Relaxed structures from a DFT study of interstitial H near the interface of SiO2 on relaxed Si0.5Ge0.5(001)

They can include metastable forms and reference structures, such as a clean host or a free molecule. Learned potentials proposed many of the starting structures, and made any amorphous part.

A periodic cell (Ge94H9O144Si178, charge -1), relaxed in HSE06:
425
Lattice="11.1006 11.1006 0 -11.1006 11.1006 0 0.0499 0.6202 30.3851" pbc="T T T"
O -0.677 5.553 0.126
O -0.67 16.654 0.134
O -0.142 0.355 0.339
O -0.146 11.453 0.339
O -5.722 9.178 0.416
O 5.376 9.177 0.418
Ge 1.683 7.317 0.501
O -7.554 10.954 0.466
O 3.544 10.953 0.465
Ge -4.452 12.26 0.533
Ge 6.647 12.258 0.528
Ge 1.685 18.421 0.506
Si 4.701 4.789 0.728
Si 4.704 15.889 0.722
Si 0.968 1.466 0.795
Si -4.477 6.301 0.759
Si -1.171 10.27 0.823
Si 9.933 10.273 0.823
Si 0.963 12.565 0.795
Si -4.477 17.402 0.768
Si -1.577 4.454 0.911
Si -1.575 15.558 0.919
Si -5.241 8.304 1.722
Si 5.852 8.303 1.727
Si -8.384 11.429 1.833
Si 2.711 11.424 1.83
Si 2.853 5.74 1.896
Ge 0.102 8.56 1.942
Ge -5.472 14.028 1.93
Ge 5.628 14.027 1.925
Si 2.861 16.84 1.894
Ge 0.104 19.664 1.945
Ge -0.114 3.042 2.098
Si -2.863 11.263 2.057
Si 8.238 11.272 2.055
Ge -0.117 14.137 2.104
Si -2.897 5.649 2.332
Si -2.896 16.75 2.341
Ge -6.866 7.196 3.235
Ge 4.23 7.19 3.238
Si 1.462 4.374 3.314
Si -4.116 9.742 3.305
Si 6.993 9.743 3.299
Si -9.562 9.901 3.302
Si 1.536 9.896 3.303
Ge -6.978 12.698 3.308
Ge 4.121 12.696 3.301
Si 1.466 15.477 3.306
Ge -1.373 7.179 3.366
Ge -1.369 18.282 3.371
Ge -1.496 1.587 3.458
Ge -1.505 12.682 3.462
Si 6.941 15.265 3.547
Si -4.16 15.265 3.556
Ge 5.539 11.179 4.643
Ge 0.048 0.137 4.695
Si 2.796 3.009 4.729
Ge -5.582 5.685 4.732
Ge 0.037 5.714 4.719
Ge 5.499 5.672 4.739
Si -8.237 8.544 4.708
Si 2.855 8.536 4.709
Ge -5.546 11.198 4.655
Ge 0.042 11.23 4.694
Si 2.784 14.096 4.722
Ge 0.052 16.816 4.716
Si -2.734 8.527 4.777
Si 8.37 8.537 4.778
Si -2.773 2.923 4.93
Si -2.783 14.008 4.937
Ge 1.445 1.566 6.101
Ge -4.106 7.077 6.115
Ge 1.463 7.123 6.098
Si -6.934 9.901 6.115
Si -1.374 9.895 6.128
Si 4.165 9.882 6.119
Si 9.741 9.898 6.129
Ge 1.431 12.663 6.105
Si -1.356 15.445 6.129
Si 4.116 15.448 6.137
Ge -4.108 18.174 6.091
Ge 1.471 18.235 6.097
Si 4.143 4.312 6.17
Si -1.365 4.352 6.158
Ge -4.206 12.6 6.202
Ge 6.937 12.555 6.157
Ge 0.042 2.971 7.517
Si -2.749 5.689 7.528
Si 2.773 5.687 7.505
Ge -5.52 8.531 7.489
Ge 0.037 8.53 7.51
Ge 5.583 8.513 7.492
Si -2.757 11.215 7.513
Si 2.798 11.241 7.5
Si 8.357 11.207 7.531
Si -8.277 11.27 7.51
Ge 0.033 14.072 7.52
Ge 5.546 14.056 7.501
Si -2.699 16.824 7.469
Si 2.774 16.8 7.519
Ge 0.061 19.651 7.516
Ge -5.421 14.208 7.625
Si -4.112 4.308 8.89
Si 1.436 4.331 8.906
Ge -1.398 7.114 8.906
Ge 4.128 7.114 8.873
Si -9.63 9.906 8.898
Si -4.111 9.872 8.898
Si 1.45 9.884 8.908
Si 6.992 9.859 8.9
Ge -1.384 12.62 8.888
Ge -6.918 12.714 8.868
Ge 4.137 12.655 8.911
Ge 9.713 12.65 8.894
Si 1.435 15.432 8.905
Ge -1.378 18.228 8.882
Ge 4.154 18.217 8.879
Si -3.839 15.676 9.166
H -2.936 16.609 10.122
Ge 0.007 5.669 10.286
Ge 5.491 5.712 10.302
Si -2.781 8.52 10.283
Si 2.8 8.515 10.289
Ge 0.046 11.243 10.301
Ge 5.59 11.243 10.284
Ge -5.528 11.257 10.268
Si -2.703 13.986 10.318
Si -8.309 14.067 10.281
Si 2.79 14.081 10.291
Si 8.357 14.057 10.28
Ge -0.002 16.766 10.277
Ge 5.564 16.788 10.262
Si -2.785 19.598 10.28
Si 2.799 19.614 10.288
Ge 0.036 22.34 10.298
Si -6.927 9.882 11.645
Si -1.415 9.878 11.639
Si -1.424 20.968 11.629
Si -1.403 4.308 11.681
Si 4.115 4.333 11.674
Ge -4.137 7.101 11.674
Ge 1.441 7.066 11.668
Si 4.173 9.882 11.659
Ge -4.098 12.641 11.7
Ge -9.654 12.685 11.696
Ge 1.445 12.696 11.711
Ge 7.009 12.67 11.694
Si -1.406 15.4 11.677
Si 4.149 15.443 11.662
Ge -4.165 18.205 11.682
Ge 1.437 18.159 11.657
Si -2.782 5.667 13.034
Ge -0.03 8.48 12.987
Si -8.25 11.256 13.026
Si 2.851 11.262 13.03
Ge -5.5 14.147 13.045
Si -2.794 16.763 13.021
Ge -0.035 19.573 12.98
Ge 0.028 3 13.114
Si 2.767 5.641 13.1
Ge -5.567 8.511 13.078
Ge 5.536 8.521 13.094
Si -2.725 11.228 13.073
Si 8.375 11.231 13.06
Ge 0.033 14.123 13.123
Ge 5.599 14.146 13.055
Si 2.778 16.743 13.086
Si 1.397 9.881 14.263
Si 1.394 20.976 14.253
Ge -1.391 7.005 14.413
Si -4.069 9.831 14.417
Si 7.026 9.848 14.42
Ge -6.841 12.681 14.419
Ge 4.259 12.681 14.43
Ge -1.4 18.098 14.404
Ge 4.065 7.103 14.472
Ge -1.389 12.678 14.475
Ge 9.704 12.671 14.475
Si -4.161 15.542 14.505
Si 6.939 15.543 14.506
Ge 4.067 18.2 14.468
Si 1.445 4.317 14.572
Si 1.465 15.415 14.573
Si 2.61 8.527 15.736
Si 2.608 19.627 15.729
Si -2.719 8.453 15.777
Ge -5.387 11.235 15.805
Ge 0.092 11.211 15.764
Ge 5.718 11.243 15.818
Si -2.786 14.129 15.805
Si 8.316 14.13 15.807
Si -2.72 19.559 15.767
Ge 0.093 22.307 15.757
Si -8.272 13.966 15.89
Si 2.836 13.97 15.902
Ge 0.041 5.736 15.969
Ge 5.512 5.839 15.955
Ge 0.046 16.838 15.958
Ge 5.514 16.942 15.957
Si -0.913 9.41 16.947
Ge -7.356 10.259 16.86
Ge 3.747 10.26 16.865
Si -0.914 20.509 16.943
Si -9.086 11.952 16.963
Si 2.017 11.953 16.968
Si 0.815 7.754 17.094
Si 0.815 18.853 17.09
Si -3.976 12.662 17.155
Si 7.127 12.668 17.164
Si -6.884 15.362 17.239
Si 4.225 15.364 17.248
Ge -1.286 4.153 17.329
Si -4.149 7.308 17.27
Si 6.951 7.312 17.262
Ge -1.281 15.253 17.321
H -0.3 3.083 17.816
H -0.296 14.183 17.812
O -2.759 12.037 18.097
O 8.349 12.043 18.098
O -3.468 6.192 18.23
O -3.458 17.3 18.218
O -4.724 8.449 18.317
O 6.378 8.45 18.314
H -7.173 9.878 18.323
H 3.929 9.877 18.328
O 3.269 5.063 18.363
Si -5.621 13.735 18.401
Si 5.486 13.738 18.412
O 3.278 16.17 18.37
O -1.312 9.857 18.488
O -1.308 20.96 18.484
O -9.285 11.857 18.624
O 1.82 11.856 18.63
O 1.032 7.654 18.746
O 1.034 18.756 18.742
O -6.791 12.658 18.81
O 4.315 12.659 18.813
Si -2.307 5.448 19.063
Si -2.303 16.55 19.056
Si -2.2 11.001 19.2
Si 8.905 11.002 19.198
O 0.869 5.189 19.526
O 0.874 16.292 19.526
O 2.218 3.005 19.642
Si 2.353 4.583 19.61
O -1.279 6.587 19.612
Si -8.225 12.652 19.553
Si 2.881 12.654 19.555
O 2.223 14.108 19.637
Si 2.357 15.686 19.611
O -1.276 17.687 19.611
Si 0.319 6.681 19.821
Si -4.555 9.084 19.795
Si 6.549 9.087 19.791
O 7.591 10.312 19.85
O -4.959 14.209 19.803
O 6.145 14.203 19.819
Si 0.321 17.783 19.819
O -3.513 10.31 19.854
O -5.999 9.613 20.333
O 5.105 9.616 20.331
O -1.266 11.761 20.305
O 9.838 11.761 20.305
O -3.009 15.859 20.35
O -3.006 4.757 20.361
O -4.051 7.962 20.866
O 7.054 7.966 20.864
Si -4.442 15.301 20.852
Si 6.661 15.3 20.864
O -5.559 16.466 20.929
O 5.544 16.464 20.936
O 2.959 5.015 21.033
O -7.953 12.12 21.039
O 3.153 12.127 21.042
O 2.96 16.112 21.038
O 3.891 7.422 21.102
O 3.891 18.52 21.107
O 0.656 7.127 21.332
O 0.658 18.229 21.331
Si 4.172 5.904 21.572
Si -6.788 8.908 21.566
Si 4.315 8.91 21.563
Si 4.173 17.001 21.578
Si -0.692 11.398 21.78
Si 10.406 11.398 21.783
O -8.084 9.732 22.033
O 3.02 9.735 22.029
O -1.174 9.881 22.014
O -10.195 11.413 22.043
O 0.908 11.413 22.036
O -1.177 20.982 22.014
Si -8.597 11.26 22.23
Si 2.505 11.262 22.228
O -4.275 14.558 22.265
O 6.832 14.56 22.277
Si -4.278 7.959 22.47
Si 6.824 7.96 22.467
O -5.689 8.723 22.764
O 5.413 8.724 22.761
Si 0.512 6.885 22.917
O -1.357 12.37 22.873
O 9.736 12.368 22.873
Si 0.514 17.987 22.916
O -4.28 6.455 23.037
O -4.28 17.556 23.032
O 4.161 5.793 23.184
O 4.162 16.891 23.189
O -0.117 5.444 23.274
O -3.107 8.693 23.251
O 7.993 8.693 23.253
O -0.114 16.546 23.275
Si -1.573 9.099 23.354
Si -1.573 20.2 23.354
O -0.517 7.926 23.563
O -0.516 19.029 23.562
O 1.929 7.05 23.658
O -8.055 11.75 23.672
O 3.045 11.75 23.672
O 1.931 18.153 23.657
Si -4.597 14.144 23.786
Si 6.504 14.144 23.796
O -5.985 13.345 23.907
O 5.114 13.348 23.912
O -1.352 3.461 24.212
Si -1.871 13.064 24.23
Si 9.228 13.062 24.233
O -1.347 14.562 24.214
O -3.478 13.096 24.281
O 7.62 13.094 24.292
Si 3.18 6.324 24.358
Si 3.18 17.426 24.361
Si -1.032 4.983 24.523
Si -3.98 5.912 24.535
Si -1.032 16.086 24.523
Si -3.982 17.012 24.529
O -1.534 10.007 24.65
O -1.533 21.108 24.65
O -2.382 5.847 24.69
Si -7.094 12.513 24.731
Si 4.004 12.515 24.732
O -4.592 15.514 24.665
O 6.51 15.515 24.675
O -2.384 16.948 24.686
O 2.739 5.061 25.242
O 2.734 16.165 25.246
O 3.926 7.398 25.297
O 3.927 18.5 25.299
O -7.996 13.588 25.514
O 3.098 13.59 25.512
O -4.603 6.966 25.6
O -1.338 12.354 25.581
O 9.766 12.354 25.582
O -4.604 18.066 25.596
O -6.425 11.526 25.84
O 4.672 11.528 25.842
O -0.233 5.11 25.91
Si -0.975 10.814 25.885
Si 10.127 10.813 25.886
O -0.237 16.216 25.912
O 0.629 10.632 26.014
O 0.63 21.73 26.014
Si 3.151 3.9 26.272
Si -5.934 7.573 26.323
Si 5.166 7.572 26.32
Si 3.147 15.001 26.272
O -5.863 9.131 26.758
O 5.237 9.132 26.754
O -6.517 15.283 26.954
O 4.582 15.281 26.95
Si -6.616 10.527 27.116
Si 4.482 10.526 27.116
O -1.651 10.235 27.235
O 9.452 10.233 27.236
O -8.209 10.293 27.294
O 2.89 10.292 27.295
Si -9.681 10.905 27.404
Si 1.418 10.905 27.404
O 2.127 3.856 27.491
Si -0.501 5.036 27.492
O 2.128 14.957 27.494
Si -0.504 16.139 27.495
O 4.947 6.692 27.657
O -9.754 12.483 27.667
O 1.346 12.484 27.668
O 4.944 17.791 27.658
O -2.003 5.545 27.831
O -2.004 16.648 27.837
O -0.311 3.512 28.047
O -0.312 14.614 28.046
Si -5.956 16.249 28.118
Si 5.144 16.246 28.113
O 0.566 6.035 28.198
O 0.565 17.137 28.201
Si 1.159 2.853 28.274
Si 1.157 13.954 28.275
O -4.409 15.815 28.268
O 6.692 15.814 28.26
O -6.102 11.13 28.545
O 4.997 11.127 28.545
Si -0.953 9.689 28.588
O 0.607 10.162 28.587
Si -0.951 20.79 28.59
O 0.609 21.263 28.588
O -0.892 8.094 28.733
O -0.892 19.196 28.742
Si -3.135 5.394 28.972
Si -3.136 16.496 28.979
Si 0.161 7.041 29.403
Si 0.163 18.142 29.408
O 4.403 4.991 29.544
O 4.405 16.084 29.541
O -3.665 6.788 29.649
H -3.686 13.396 29.676
H 7.41 13.396 29.669
O -3.666 17.89 29.657
O 1.566 2.817 29.826
O -1.773 10.306 29.824
O 9.329 10.311 29.824
O 1.562 13.917 29.827
O -2.528 4.437 30.146
Si -6.046 11.253 30.188
Si 5.052 11.25 30.188
O -2.525 15.541 30.152
H 2.76 8.934 30.351
H 2.766 20.035 30.359
